First-principles data

Within ωB97X-D3(BJ), the transition state of the gas-phase abstraction IrH(CO)4 + Cl → Ir(CO)4 + HCl (doublet path) is found to have a bond-breaking Ir···H distance of 1.68 Å, a Mayer bond order of the breaking Ir–H bond of 0.53, a forming Cl–H bond length of 1.82 Å and a MBO(Cl···H) for the bond being formed of 0.29.